Computed values

Crystal; Symmetry; Method; Intensity reflection coefficient at 450 nm [%]; Intensity reflection coefficient at 550 nm [%]; Intensity reflection coefficient at 633 nm [%]; Intensity reflection coefficient at 650 nm [%]
trigonal Nb₁₀Si₆B; P3̄1m; r2SCAN; 49; 52; 56; 57
tetragonal AuMnLa₂C; P4/mmm; r2SCAN; 43; 48; 50; 51
tetragonal Zn₃MgBa₂Ge₄; P4̄m2; r2SCAN; 53; 46; 44; 43
orthorhombic Pt₂RuLa₄; Pbam; r2SCAN; 42; 48; 49; 50
rhombohedral MoScN₂; R3̄m; r2SCAN; 46; 46; 53; 54
orthorhombic Pt₅Ir; Cmmm; r2SCAN; 73; 77; 78; 78
Ru₂Yb₂O₇ pyrochlore; -; r2SCAN; 22; 24; 27; 26
monoclinic AlSbSe₄; C2/m; r2SCAN+rVV10; 30; 28; 27; 26
monoclinic Ni₂La₃Ge₄; C2/m; r2SCAN; 44; 42; 40; 40
hexagonal Al₃Cu₂PdZr₃; P6̄2m; r2SCAN; 52; 52; 54; 54
tetragonal AgMg₄Ba₅; P4/mmm; r2SCAN; 51; 50; 43; 42
monoclinic Ga₂Pd₈P; C2/m; r2SCAN; 49; 54; 58; 58
tetragonal ZnAuPdMn; I4̄m2; r2SCAN; 46; 51; 60; 61
rhombohedral Sc₂YS; R3m; r2SCAN; 47; 51; 54; 55
hexagonal PdAs; P6₃/mmc; r2SCAN; 57; 66; 73; 75
rhombohedral GaZnRh₂Sc₄; R3̄m; r2SCAN; 39; 28; 37; 40